DFT results

Q: What does PET-OMat-S (machine-learned potential) give for GaAlN2 (P4/mmm) (at 3 GPa) (remark: without LO-TO splitting)?
A: The highest zone-center phonon frequency is 640 cm-1.

Task: estimate the PET-OMAD-S+D3(BJ) (machine-learned potential) result for Ba6ZrSe8 (Fm-3m).
Answer: volume 34.3 Å³/atom

Task: estimate the GGA-PBEsol result for cubic AuV2Ti (F-43m, no. 216).
Answer: lowest optical phonon at the zone centre (negative if imaginary) 176.2 cm⁻¹, electron-phonon coupling constant λ 0.522 and electrons' mean free path at 300 K 2.128 nm

Task: estimate the r2SCAN meta-GGA result for ZnO (P63mc).
Answer: calculated band gap 1.15 eV
As measured, ZnO (wurtzite, P63mc) has a band gap of 3.37 eV (bulk).

Task: estimate the HSE06+D3(BJ) result for tetragonal YSbOS2 (P4/nmm, no. 129).
Answer: formation energy -1.94 eV/atom

Task: estimate the r2SCAN meta-GGA result for Ti4RhPd (P4/mmm) (-2% biaxial strain in the (001) plane).
Answer: strain normal to the (001) plane 3.245 %

Q: What does PET-OMat-S (machine-learned potential) give for NaScTe2 (R-3m)?
A: The elastic constant C44 is 16.63 GPa, the Poisson's ratio (Hill average) is 0.257, the longitudinal speed of sound in a polycrystal is 3.526 km/s, the transverse speed of sound in a polycrystal is 2.016 km/s and the elastic Debye temperature is 216.1 K.

Task: estimate the GFN1-xTB (tight binding) result for rhombohedral Al4InP3As2 (R3m, no. 160).
Answer: shear modulus (Hill average) 27.26 GPa, Young's modulus (Hill average) 72.00 GPa, elastic constant C11 109.0 GPa, elastic constant C12 49.34 GPa, elastic constant C13 41.03 GPa and elastic constant C33 122.1 GPa

Q: What does r2SCAN meta-GGA give for quaternary Heusler SnNiCoMn (F-43m, no. 216) ((001) biaxial strain, ε = +1%)?
A: The volume is 13.9 Å³/atom.

Q: What does LDA (VWN) give for rhombohedral GeBi2Se4 (R-3m, no. 166)?
A: The calculated smallest direct gap is 0.372 eV.

Task: estimate the LAK result for tetragonal lanthanum oxytelluride (I4/mmm, no. 139).
Answer: calculated band gap 2.45 eV

Q: What does SevenNet-0 (machine-learned potential) give for cubic Ni4RhTa (F-43m, no. 216) (ε_biax = +1.5% in the (001) plane, all other strains zero)?
A: The energy relative to the unstrained cell is 8.015 meV/atom and the mean in-plane stress, positive in tension is 6.786 GPa.

Task: estimate the GGA-PBEsol result for rhombohedral CdPt4 (R-3m, no. 166).
Answer: bulk modulus 236 GPa

Q: What does AM05 give for Ca2MgAl3 (R-3m)?
A: The volume is 22.3 Å³/atom.

Q: What does PET-OMat-S (machine-learned potential) give for rhombohedral SnLu2Se (R-3m, no. 166)?
A: The lowest optical phonon at the zone centre (negative if imaginary) is 80.09 cm⁻¹.

Task: estimate the r2SCAN meta-GGA result for rhombohedral B5Bi2As2Sb (R3m, no. 160).
Answer: formation energy 0.44 eV/atom

Q: What does r2SCAN meta-GGA give for In2Ga3AsBi4 (R3m) (remark: without LO-TO splitting)?
A: The highest zone-center phonon frequency is 227 cm-1.

Task: estimate the HLE16 result for monoclinic AlGaCu2Te2Se2 (C2, no. 5).
Answer: mean electron effective mass 0.19 m_e

Q: What does GGA-PBEsol give for tetragonal nickel germanide (P4/nmm, no. 129) (using the NiSi cell parameters)?
A: The lowest optical phonon at the zone centre (negative if imaginary) is 157.7 cm⁻¹.

Task: estimate the optB88-vdW result for Ru2GaAl (Fm-3m).
Answer: calculated band gap 0.00 eV

Q: What does r2SCAN meta-GGA give for monoclinic CdAg2SiSe3Te (Cm, no. 8)?
A: The volume is 27.1 Å³/atom.

Task: estimate the r2SCAN meta-GGA result for monoclinic AlGa2InSb2As2 (Cm, no. 8) (-1% [001] uniaxial strain).
Answer: energy relative to the unstrained cell 0.788 meV/atom and uniaxial stress, positive in tension -0.926 GPa

Q: What does PET-MAD-S 1.6+D3(BJ) (machine-learned potential) give for monoclinic ScClBr2 (C2/m, no. 12)?
A: The shear modulus (Hill average) is 8.09 GPa, the Young's modulus (Hill average) is 20.28 GPa, the highest zone-centre vibration of the computed cell is 327.3 cm⁻¹ and the Poisson's ratio (Hill average) is 0.254.

Task: estimate the GGA-PBEsol result for tetragonal InPtRhTi (I-4m2, no. 119).
Answer: phonon-limited resistivity at 300 K 28.9 μΩ cm

Task: estimate the PET-OMat-S (machine-learned potential) result for tetragonal HfBaN2 (P4/nmm, no. 129).
Answer: volume 18.2 Å³/atom

Task: estimate the HSE06 hybrid DFT result for Ba2RuRhSn2 (P-4m2) (on the lattice of Ba2RuRhGe2) (remark: doubtful: it relaxed to a cell whose proportions differ from the given one's by over 8%).
Answer: lowest optical phonon at the zone centre (negative if imaginary) 49.82 cm⁻¹

Task: estimate the PET-OMAD-S (machine-learned potential) result for Cs3NaW2O8 (P-3m1).
Answer: bulk modulus 25 GPa

Task: estimate the LAK result for CsNa2Au3Bi2 (R-3m) (remark: doubtful: it relaxed to a cell whose proportions differ from the given one's by over 8%).
Answer: hole mass (harmonic mean over directions) 0.265 m_e

Q: What does r2SCAN meta-GGA give for trigonal RuMo2NbN4 (P3m1, no. 156)?
A: The volume is 10.2 Å³/atom.

Q: What does SCAN0 give for rhombohedral BiLu2SbO6 (R3, no. 146) ((0001) biaxial strain, ε = -0.5%)?
A: The calculated smallest direct gap is 5.133 eV.

Q: What does DFT-LDA give for monoclinic Ga2Al3NPAs3 (Cm, no. 8)?
A: The mean electron effective mass is 0.10 m_e.

Task: estimate the r2SCAN meta-GGA result for fluorite-type chromium dioxide (Fm-3m, no. 225) (remark: doubtful).
Answer: calculated band gap 0.67 eV